Experiment gives NaSbS2 (β, NaCl type, high-temperature modification, Fm-3m) a density of 3.6 g/cm³ (X-ray density). When α-sodium antimony disulfide is calculated with r²SCAN, the density is 3.56 g/cc, the energy above the lowest-energy combination of other phases is -55 meV atom⁻¹ and the atomization energy per atom is 3.19 eV/atom.